DFT results

## bond scission of adsorbed N(CH3)3 that gives CH3N(CH2)CH3* and H* on iridium (111)
rev-vdW-DF2 results
C-H separation at the saddle point for the dissociating bond: 1.43 angstrom
absolute value of the transition-state imaginary frequency, frozen slab: 793 cm^-1
net charge on the adsorbate at the saddle point (Bader partitioning): 0.21 e
ZPE(TS) − ZPE(reactant state): -0.15 eV

## CH3CH2C(a) → CH3CHC(a) + H(a) on TiN(100)-N/Ti
rev-vdW-DF2 results
C-H separation at the saddle point for the dissociating bond: 1.88 angstrom
absolute value of the transition-state imaginary frequency, frozen slab: 182 cm^-1
net charge on the adsorbate at the saddle point (Bader partitioning): -0.47 e
ZPE(TS) − ZPE(reactant state): -0.14 eV